Simulation summary

Compound  System  Functional  Remark  Solute–vacancy binding energy for an adjacent Ta vacancy (positive = attraction) [eV]
Pt on Ta's site in amorphous TaC  mean over sites  PBEsol on r²SCAN geometries  not checked against measurements; a learned potential made the glass; some hops don't start from their lowest state; only 2 sites gave a value; sites were chosen for an easy hop of the host's atom  -0.17